Computed values

α-cristobalite SiO2(101) with 4.9 NH2 per nm², reaction N-H* + InMe3 → N-InMe2* + CH4 (first ligand exchange), 1.63 nm² cell by HSE06-D3(BJ)//r²SCAN+rVV10 with a CCSD(T) cluster correction (remark: r2SCAN+rVV10 missed its lab check on barriers; the surface is metastable, as it has a lower form) → energy barrier relative to the adsorbed reactants 1.52 eV, barrier height measured from the separated reactants 0.31 eV, ΔE‡_rev (adsorbed products → TS) 1.75 eV
amorphous organosilicate dielectric (SiCOH) averaging 0.67 methyl groups per silicon atom (simulated as Si₂₇C₁₈O₄₅H₅₄), reaction Si-CH3 + NH3 → Si-NH2 + CH4 of one molecule with one Si-CH3 bond, at one 1.83 Å bond picked for a low transition state, with the attacked Si bonded to 3 O and 1 C, and the leaving C to 3 H and 1 Si at angles of 110°, 110° and 113° to the bond, before the molecule comes by r²SCAN+rVV10 (remark: the glass is a bond-switching model) → Bader charge on Si at the site of attack 3.16 e, Bader charge of the leaving carbon -0.77 e
CoSi₂(111) (bare, Si-Co-Si termination), surface Si atom (bonded to 4 Co and Si, and to Ti of the adsorbate; 1.5 Å below the adsorbate-free surface's top heavy atom) beside reacted TiCl4 (split into Cl3Ti (on Co and Si) and Cl (on Co and Si)), surface coverage 0.91 nm⁻² by r²SCAN on r²SCAN+rVV10 geometries (remark: other products may be lower) → Bader atomic charge q(Si) in the electronic ground state 0.63 e, Q_Bader of Si (final state, incl. core-hole charge) -0.42 e
clean p(2×2)-reconstructed Si(100) surface with asymmetric (buckled) dimers after uptake of 8.5 H atoms/nm², reaction 1/2 H2(g) → H(surface), 1.18 nm² supercell by rev-vdW-DF2//r²SCAN+rVV10 (remark: r2SCAN+rVV10 missed its lab check on metals; a rebuilt layer, which a real surface needn't reach) → cumulative average reaction energy up to this coverage, starting from zero -0.77 eV, mean ΔE_rxn from 6.8 nm⁻² up to this coverage -0.08 eV
wurtzite GaN co-doped with Sr (8.33% of cation sites) and Sn (8.33% of cation sites), 0 GPa, Ga₄₀Sr₄Sn₄N₄₈ quasirandom supercell, single configuration by r²SCAN+rVV10 → cell volume divided by the number of cation sites 24.46 Å³, ratio of lattice constants c/a 1.619, average internal parameter u 0.3789
LaPt (Cmcm), Fuchs–Sondheimer p = 0, no grain-boundary scattering, averaged over orientations by PBEsol + a Boltzmann size-effect model (remark: not checked against measurements; its bulk resistivity comes from a calculation that missed its lab check) → 295 K resistivity of a square nanowire, 5 nm × 5 nm cross-section 40.2 μΩ·cm, 295 K resistivity of a square nanowire, 10 nm × 10 nm cross-section 28.0 μΩ·cm, 295 K resistivity of a square nanowire, 20 nm × 20 nm cross-section 21.9 μΩ·cm, 295 K resistivity of a square nanowire, 50 nm × 50 nm cross-section 18.4 μΩ·cm
an extra Bi atom in amorphous Si3N4, charge +3, Fermi level at mid-gap, mean over cells' lowest sites by HSE06 on r²SCAN geometries (remark: not checked against measurements; a learned potential made the glass; the guest binds to a flaw of the glass in some cells) → E_sol vs. isolated Bi atom 2.38 eV
AlN(0001), with NH2 on three in four of the top Al atoms and NH3 on the rest, reaction N-H* + Mo(NtBu)2(NMe2)2 → N-Mo(NtBu)2(NMe2)* + HNMe2 (Mo(NtBu)2(NMe2)2 = bis(tert-butylimido)bis(dimethylamido)molybdenum), 1.00 nm² cell by ωB97M-V//r²SCAN+rVV10 (remark: r2SCAN+rVV10 missed its lab check on barriers; a lower path may exist; crowded by its periodic images; the polar slab has an unscreened field) → activation energy from the adsorbed state 1.25 eV